compound & space group & theory & energy of formation [eV per atom] & measured \\
\hline
rhombohedral Ni₂FeSbO₆ & R-3, No. 148 & r²SCAN+U & -1.5 & - \\
monoclinic SiH₃ & P2₁/c, No. 14 & r²SCAN+D3 & 0.0 & - \\
cubic Rb₂AgSbCl₆ & Fm-3m, No. 225 & r²SCAN+rVV10 & -1.5 & - \\
CoGaN2 & I-42d & r²SCAN & -0.1 & - \\
tetragonal PdPt₈Pb & I4/mmm, No. 139 & r²SCAN & -0.1 & - \\
gamma-lithium beryllium silicate & - & r²SCAN & -2.8 & - \\
tetragonal KCu₂Se₂ & I4/mmm, No. 139 & r²SCAN & -0.6 & - \\
La2(SO4)3 & C222 & r²SCAN & -2.3 & La2(SO4)3 (C2/c): formation enthalpy = -939.8 kcal/mol (298 K, solution calorimetry) \\
cubic CsRb₂Rh & Fm-3m, No. 225 & r²SCAN & 0.6 & - \\
monoclinic Bi(OH)F₂ & P2₁/m, No. 11 & r²SCAN+rVV10 & -2.0 & - \\
orthorhombic LuBiO₃ & Pnma, No. 62 & r²SCAN+rVV10 & -2.6 & - \\
monoclinic MnCrSi₂O₆ & C2/c, No. 15 & r²SCAN+U+rVV10 & -2.6 & - \\
rhombohedral NaCo₅O₈ & R-3m, No. 166 & PBE & -1.0 & - \\
ellisite (Tl₃AsS₃) & - & r²SCANh & -0.4 & - \\
rhombohedral SnV₃N₃ & R-3c, No. 167 & r²SCAN & -0.6 & - \\
monoclinic Zn₃Al₂Te₆ & Cm, No. 8 & HSEsol & -0.6 & - \\
MnBi2 & I4/mcm & r²SCAN & 0.1 & - \\
U2Os3Si & P63/mmc & r²SCAN & -0.4 & - \\
tetragonal LuCoGa₄Al & P4/mmm, No. 123 & r²SCAN & -0.4 & - \\
hexagonal LuCo₅ & P6/mmm, No. 191 & PBE & -0.1 & - \\
Gd2GaGe2 & P4/mbm & r²SCAN & -0.8 & - \\
trigonal Li₃Pd₄In₄ & P3m1, No. 156 & r²SCAN+rVV10 & -0.5 & - \\
rhombohedral strontium fluorotitanate (SrTiF₆) & R-3, No. 148 & r²SCAN & -3.9 & - \\
A15 V₃Rh & - & PBE & -0.3 & - \\